With scalar-relativistic r²SCAN, we obtain for an isolated neutral K–Pb atom pair (lowest electronic state found, positive when Pb carries the partial positive charge) a dipole moment (1.3 Å apart) of -6.23 D, a dipole moment (1.4 Å apart) of -6.60 D, a dipole moment (1.5 Å apart) of -6.75 D, a dipole moment (1.6 Å apart) of -6.79 D, a dipole moment (1.8 Å apart) of -6.74 D and a dipole moment (2 Å apart) of -6.74 D.
With rev-vdW-DF2, we obtain for gaseous Al2(NiPr2)2H4 (from the crystal with space group C2/c, 2 formula units per primitive cell) a dipole moment of 0.00 D, a lowest harmonic wavenumber of 11 cm-1 and a mean Al-N bond length of 1.986 Å.
With ωB97M-V without VV10//ωB97X-D3(BJ), we obtain for gaseous C6H5Cl (name: chlorobenzene) a dipole moment of 1.70 D and a mean static electronic polarizability of 12.4 Å³.
Calculations on gaseous Zr(NH2)4 with PBE0-D3(BJ) yield a dipole moment of 0.01 D, a HOMO energy of -6.79 eV, a calculated HOMO-LUMO gap of 6.34 eV, a zero-point energy of 255.5 kJ/mol, a standard entropy at 298 K of 406 J/(mol K) and a harmonic wavenumber of the strongest infrared band of 624 cm-1.
Calculations on gaseous MoCl5(NEt2) with PBE0-D3(BJ) yield a dipole moment of 6.44 D, a HOMO energy of -8.00 eV, a calculated HOMO-LUMO gap of 2.96 eV, a zero-point energy of 384.8 kJ/mol, a standard entropy at 298 K of 541 J/(mol K) and a harmonic wavenumber of the strongest infrared band of 370 cm-1.
With PBE0-D3(BJ), we obtain for gaseous Sb(NHMe)3 a dipole moment of 0.54 D, a HOMO energy of -6.11 eV, a calculated HOMO-LUMO gap of 5.67 eV, a zero-point energy of 424.9 kJ/mol, a standard entropy at 298 K of 446 J/(mol K) and a harmonic wavenumber of the strongest infrared band of 2988 cm-1.
With PBE0-D3(BJ), we obtain for gaseous [InHCl2]2 a dipole moment of 0.06 D, a HOMO energy of -8.91 eV, a calculated HOMO-LUMO gap of 7.14 eV, a zero-point energy of 46.3 kJ/mol, a standard entropy at 298 K of 455 J/(mol K) and a harmonic wavenumber of the strongest infrared band of 449 cm-1.
Calculations on an isolated pair of neutral Cl and Te atoms (lowest electronic state found, positive if the Te end is positive) with scalar-relativistic r²SCAN yield a dipole moment (0.25 Å apart) of 3.86 D, a dipole moment (0.3 Å apart) of -0.45 D, a dipole moment (0.35 Å apart) of 4.04 D, a dipole moment (0.4 Å apart) of -3.14 D, a dipole moment (0.45 Å apart) of -2.88 D and a dipole moment (0.5 Å apart) of -3.32 D.
Calculations on gaseous Li(guan) (guan: N,N'-diisopropyl-2-dimethylamidoguanidinato) with PBE0-D3(BJ) yield a dipole moment of 1.39 D, a HOMO energy of -5.15 eV, a calculated HOMO-LUMO gap of 4.63 eV, a zero-point energy of 761.6 kJ/mol, a standard entropy at 298 K of 518 J/(mol K) and a harmonic wavenumber of the strongest infrared band of 1535 cm-1.
With scalar-relativistic r²SCAN, we obtain for an isolated pair of neutral He and Ga atoms (lowest electronic state found, positive if the Ga end is positive) a dipole moment (1.3 Å apart) of -2.23 D, a dipole moment (1.4 Å apart) of -1.98 D, a dipole moment (1.5 Å apart) of -1.74 D, a dipole moment (1.6 Å apart) of -1.50 D, a dipole moment (1.8 Å apart) of -1.09 D and a dipole moment (2 Å apart) of -0.76 D.
Calculations on an isolated neutral Ne–Tl atom pair (lowest electronic state found, positive when Tl carries the partial positive charge) with scalar-relativistic r²SCAN yield a dipole moment (1.2 Å apart) of -4.92 D, a dipole moment (1.3 Å apart) of -4.30 D, a dipole moment (1.4 Å apart) of -3.80 D, a dipole moment (1.5 Å apart) of -3.38 D, a dipole moment (1.6 Å apart) of -2.99 D and a dipole moment (1.8 Å apart) of -2.29 D.
Calculations on gaseous Rh2(cod)2Cl2 (from the crystal with space group P21/c, 4 formula units per primitive cell) with rev-vdW-DF2 yield a dipole moment of 3.50 D, a mean Rh-Cl bond length of 2.392 Å and a mean Rh-C bond length of 2.110 Å.
With ωB97X-D3(BJ), we obtain for gaseous RhH(SiHCl2)Cl(CO)2 a dipole moment of 3.25 D.
With ωB97M-V without VV10//ωB97X-D3(BJ), we obtain for gaseous thiophene a dipole moment of 0.45 D.
Calculations on gaseous Mo(OH)2I2 with ωB97X-D3(BJ) yield a dipole moment of 1.57 D.
With PBE0-D3(BJ), we obtain for gaseous MoO(NMe2)4 a dipole moment of 2.83 D, a HOMO energy of -5.59 eV, a calculated HOMO-LUMO gap of 3.91 eV, a zero-point energy of 869.8 kJ/mol, a standard entropy at 298 K of 619 J/(mol K) and a harmonic wavenumber of the strongest infrared band of 2971 cm-1.